First-principles data

According to PBE0-D3(BJ)//ωB97X-D3(BJ), the product complex of the gas-phase silylation Cu(iPr-amd) + Si2H6 → Cu(SiH3) + SiH3N(C(CH3)(NCH(CH3)2))(CH(CH3)2) (singlet; iPr-amd: N,N'-diisopropylacetamidinate) (remark: not checked against measurements) has a H(298 K) − ΣH(free reactants, 298 K) of -170.4 kJ/mol. At the r2SCAN-D4//ωB97X-D3(BJ) level, an intermediate in the gas-phase exchange of ligands between BCl3 and AlI3 to give BCl2I and AlClI2 (2S+1 = 1, both reactant-side and product-side bonds present) (remark: not checked against measurements) shows a H(298 K) − ΣH(free reactants, 298 K) of -10.4 kJ/mol. At the r2SCAN-D4//ωB97X-D3(BJ) level, the pre-reactive complex for gas-phase ligand exchange between NbBr5 and AlH(CH3)2 to form NbHBr4 and Al(CH3)2Br (spin multiplicity 1) (remark: not checked against measurements) shows a H(298 K) − ΣH(free reactants, 298 K) of -32.4 kJ/mol. At the PW6B95-D3(BJ)//ωB97X-D3(BJ) level, the prereaction complex for gas-phase formation of Ta(CH3O)Br4 and HBr from TaBr5 and CH3OH by protonolysis (spin multiplicity 1) (remark: not checked against measurements) shows a H(298 K) − ΣH(free reactants, 298 K) of -80.4 kJ/mol.